Computed values

| Compound | Space group | Theory | Energy difference E(lowest other structure found) − E(crystal) [meV per atom] |
|---|---|---|---|
| V6CrSi | Pm-3 | a search for other structures (r2SCAN, from learned potentials' guesses) | -7 |